PBE0-D3(BJ)//ωB97X-D3(BJ) predicts that the gas-phase dissociative ionization e⁻ + TiF3(NH3) → TiF3 + NH3⁺ + 2 e⁻ (remark: not checked against measurements) has a minimum energy thermochemically required for the reaction at 0 K of 11.00 eV.
LAK on r2SCAN geometries predicts that a Ga atom (neighbours O at 1.88, 1.90, 1.97, 1.98 and 2.04 Å; nearest metal Ga at 2.89 Å; 2.86 Å from the defect) at interstitial H (charge 0; as H on metal; nearest metals Ga at 2.2 Å, Ga at 2.9 Å, In at 3.1 Å, Ga at 3.3 Å and Ga at 3.3 Å) in In-Ga-O in the amorphous phase (In:Ga at. ratio 1:5) (remark: a learned potential made the glass; the structure isn't a minimum in HSE06; this form is never the stable one in HSE06) has a s-channel spin population in the atom's projector augmented-wave sphere of -0.001 electrons, a p contribution to the atom's net spin in its projector augmented-wave (PAW) sphere of -0.001 electrons and a d contribution to the atomic spin moment inside the PAW sphere of 0.000 electrons.
HSE06 on r2SCAN geometries gives an O atom (bonded to 1 In and 2 Ga at 1.85 to 2.15 Å) in a-In–Ga–Zn–O with cation ratio In:Ga:Zn = 2:1:1 (defect-free, melt-quenched sample 5) (remark: such values missed their lab check; a learned potential made the glass) a C_Q(¹⁷O) of 6.34 MHz.
HISS gives a-InGaZnO (In:Ga:Zn = 4:2:3) with one O atom replaced by F (remark: a learned potential made the glass; not checked against measurements) a SD over sites of the energy of incorporation from ½F2 into an existing oxygen vacancy (charge 0 before, +1 after, Fermi level at the conduction band edge) of 0.34 eV.
LDA predicts that gadolinium–cerium co-doped tetragonal HfO2 (P42/nmc), on 6.25% and 3.12% of cation sites respectively, with 1.56% of O sites vacant as compensation (relaxed lattice parameters and positions (zero stress), one Hf29Gd2CeO63 SQS, no configurational averaging) (remark: not checked against measurements) has a shortest lattice parameter of the pseudocubic cell of 5.045 Å, an intermediate-length cell edge in the pseudocubic setting of 5.059 Å and a longest edge of the pseudocubic cell of 5.096 Å.
r2SCAN + transition-state theory with a kT/h prefactor gives oxygen vacancy near the a-HfO2/a-In2O3 interface (0.7 Å into the amorphous HfO2 from interface 2, total charge +1, reaction: H in the O vacancy → the vacancy + H on a nearby anion) (remark: one path at one site in one model; may include a change elsewhere in the stack; not checked against measurements) a log10 of the ZPE-corrected forward rate constant in s⁻¹ at 125 °C of -10.4 and a log10 of the ZPE-corrected forward rate constant in s⁻¹ at 400 °C of -0.6.
HSE06 on r2SCAN geometries gives an O atom (bonded to 4 In; 3.23 Å from the defect) at an O vacancy holding one H (charge +1; as H on metal; the missing O was bonded to 2 In and 1 Ga; nearest metals In at 1.8 Å, In at 2.0 Å, Ga at 2.8 Å, In at 3.6 Å and Ga at 3.7 Å) in In-Ga-O in the amorphous phase (In:Ga at. ratio 1:1) (remark: such values missed their lab check; a learned potential made the glass; includes a lasting rearrangement of the glass) a C_Q(¹⁷O) of -3.74 MHz.
HSE gives a V_O defect in the vicinity of the interface between HfO2/SiO2 and Si0.75Ge0.25(001) coherently strained to Si (0.3 Å into the Si0.75Ge0.25 from interface 1, the upper (001) face of Si0.75Ge0.25 against SiO2, total charge 0, reaction: Si-Si + HF → Si-F + H-Si) (remark: one path at one site in one model; not checked against measurements) a forward reaction barrier of 1.31 eV, an activation energy of the reverse reaction of 1.76 eV and an energy change of the reaction (products minus reactants) of -0.45 eV.